Calculated properties

- LiNi2Si (Fm-3m, No. 225): isotropic Eliashberg theory in r²SCAN r2SCAN-based critical temperature within the isotropic Migdal–Eliashberg formalism 0.0 K
- SmCd3 (Pm-3m, No. 221): isotropic Eliashberg theory in r²SCAN r2SCAN-based critical temperature within the isotropic Migdal–Eliashberg formalism 3.9 K